| Crystal | Symmetry | Method | Result |
|---|---|---|---|
| TlSr2IO6 | No. 146 | r²SCAN shifted to the HSE06 gap | energy at which direct absorption first reaches 1 per micrometre 3.84 eV; calculated absorption onset relative to the band gap 0.17 eV; energy at which direct absorption first reaches 10 per micrometre 3.95 eV; direct contribution to the absorption coefficient at 589 nm 0.00 per μm; limiting efficiency of a 0.5-micrometre-thick solar cell based on the direct absorption spectrum 0.2 % |
| Ba5Al4Bi5 | No. 104 | r²SCAN+rVV10 | electronic density of states at the Fermi level N(EF) 0.55 per eV per atom |
| Ba4Np3S10 | No. 139 | r²SCAN+rVV10 | volume 29.2 A^3/atom |
| K2AtBr5 | No. 2 | r²SCAN+rVV10 | calculated min. direct gap 1.85 eV; calculated electronic band gap Eg with SOC included 1.33 eV; calculated minimum direct band gap with spin-orbit coupling 1.38 eV |
| VRhPdCu | P4mm | DFT-r2SCAN | electronic density of states at the Fermi level N(EF) 0.34 per eV per atom |
| CaRhIn2 | No. 63 | DFT-r2SCAN | mean Ca Bader volume 14.4 Å3; mean Rh Bader volume 24.6 Å3; mean In Bader volume 24.9 Å3 |
| La3Fe2Ga3 | C2/m | DFT-r2SCAN | Ga 4s PDOS per atom integrated over occupied states 1.2; mean energy of the filled gallium 4s states measured from the Fermi level -6.22 eV; Ga 4p PDOS per atom integrated over occupied states 2.1; mean energy of the filled gallium 4p states measured from the Fermi level -1.82 eV |
| Ti5Fe6Al | No. 71 | DFT-r2SCAN | optical dielectric constant (real part, 633 nm) 24; imaginary dielectric function ε2(633 nm) 32 |
| InNb6Te3Se5 | No. 174 | DFT-r2SCAN | mean energy of the filled tellurium 5s states measured from the Fermi level -12.02 eV; Te 5p PDOS per atom integrated over occupied states 4.2; mean energy of the filled tellurium 5p states measured from the Fermi level -3.65 eV; Se 4p PDOS per atom integrated over occupied states 4.4; mean energy of the filled selenium 4p states measured from the Fermi level -4.32 eV |
| Mg2PtGe2 | C2/m | DFT-r2SCAN | mean net atomic charge of Mg from Bader analysis 1.62 e; mean net atomic charge of Pt from Bader analysis -1.86 e; mean net atomic charge of Ge from Bader analysis -0.69 e |
| KHoS2 | R-3m | r²SCAN+rVV10 | mean K Bader volume 20.5 Å3; mean Ho Bader volume 15.3 Å3; mean S Bader volume 32.3 Å3 |
| BaPdAl | No. 129 | r²SCAN+rVV10 | Ba 5p PDOS per atom integrated over occupied states 6.0; mean energy of the filled barium 5p states measured from the Fermi level -14.07 eV; Pd 4d PDOS per atom integrated over occupied states 9.4; mean energy of the filled palladium 4d states measured from the Fermi level -3.56 eV; Al 3p PDOS per atom integrated over occupied states 2.2; mean energy of the filled aluminum 3p states measured from the Fermi level -3.08 eV |